| Formula | Symmetry | System | Method | Remark | Result | observed |
|---|---|---|---|---|---|---|
| CoNi$_5$Ir | I4mm, #107 | - | OFR2 | - | density of states within about 0.2 eV of the Fermi level 1.430 states/eV per atom; spin polarisation near the Fermi level -54.01 %; largest spin moment on one atom 1.816 μB | - |
| Sr2Ti3O8 | C2/m | - | rigid-ion Morse (force field) | - | lowest optical phonon at the zone centre (negative if imaginary) 81.51 cm⁻¹ | - |
| ordered Ti$_2$NiSi$_{1.5}$Ge$_{0.5}$ | Amm2, #38 | - | WC | - | calculated band gap 0.0 eV | - |
| SrPbPBr | Pmm2, #25 | - | HISS | - | onset of strong absorption (10 per μm) 2.273 eV; reflectance at 589 nm 25.20 %; refractive index at 589 nm 3.011; extinction coefficient at 589 nm 0.115; refractive index at 193 nm 1.219; extinction coefficient at 193 nm 1.244 | - |
| LaY$_2$Co$_4$Ga$_2$ | C2/m, #12 | +0.75% uniaxial strain along [001] | GAM | - | density of states within about 0.2 eV of the Fermi level 1.050 states/eV per atom; spin polarisation near the Fermi level -37.72 %; largest spin moment on one atom 1.373 μB | - |
| CoNiAgAl$_3$ | I4/mmm, #139 | - | PET-OMat-S (machine-learned potential) | - | formation energy -0.4 eV/atom | - |
| NaBiPb2O6 | C2/m | - | mBJ | - | mean electron effective mass 0.49 m_e | - |
| stannic sulfide | - | two-dimensional structure | CHGNet 0.3.0 (machine-learned potential) | without LO-TO splitting | highest zone-center phonon frequency 256 cm-1 | - |
| Bi3SbSe2Te4 | Pm | - | DFT (LDA) | doubtful: the gap is so narrow that the bands may be crossed or inverted | calculated smallest direct gap 0.117 eV | - |
| K$_4$Na$_2$AsBi | P-6m2, #187 | - | DFT (r2SCAN) | - | bulk modulus 16 GPa | - |
| copper zinc silicon selenide | Pmn2$_1$, #31 | at 2 GPa | mBJ | - | onset of strong absorption (10 per μm) 2.758 eV; reflectance at 589 nm 25.15 %; refractive index at 589 nm 3.004; extinction coefficient at 589 nm 0.149; refractive index at 193 nm 2.524; extinction coefficient at 193 nm 1.756 | - |
| Ba4Pt2AuZn | P-6m2 | +0.8% biaxial strain in the (11-20) plane | DFT-PBEsol | - | density of states within about 0.2 eV of the Fermi level 0.741 states/eV per atom | - |
| KHCl$_2$ | I4/mcm, #140 | - | TM | doubtful: it includes the strain energy of another functional's geometry | energy relative to the P21/m structure -25.17 meV/atom | - |
| Sr$_5$N$_2$Se$_2$ | C2/m, #12 | at 2 GPa | DFT-PBEsol | - | hole mass (harmonic mean over directions) 1.218 m_e | - |
| chalcopyrite copper gallium ditelluride | - | - | TPSS | doubtful: it includes the strain energy of another functional's geometry | formation energy -0.2 eV/atom | formation enthalpy = -168.2 kJ/mol |
| NiCu$_3$O$_6$ | Cmmm, #65 | - | DFT-PBEsol | doubtful | lowest optical phonon at the zone centre (negative if imaginary) -70.28 cm⁻¹ | - |